r2SCAN run on Ti (P63/mmc), free-standing 0.44 nm diameter [0001] nanowire, 4 atoms per repeat, in a competing spin state with moments of up to 1.11 μB that sum to 3.16 μB (remark: a lower magnetic state may have been missed; magnetic here, unlike the bulk, perhaps spuriously) finished: ΔE per 4-atom cell with respect to the magnetic configuration with moments of up to 0.64 μB totalling 1.93 μB = 0.067 eV